Calculated properties

- Hf3Zr2O10 (I4/mmm): r2SCAN formation energy per atom -3.80 eV/atom
- hexagonal PrCo₂Sn₉ (P6/mmm, No. 191): PBE formation energy per atom 0.06 eV/atom